First-principles data

- hcp Ho [P6$_{3}$/mmc]: optB86b-vdW (remark: 4f moments left out) Ho spin magnetic moment m$_{s}$ 0.00 μ_B [measured: ordered moment 9.7 μB (for Ho, approximate, conical structure, neutron diffraction)]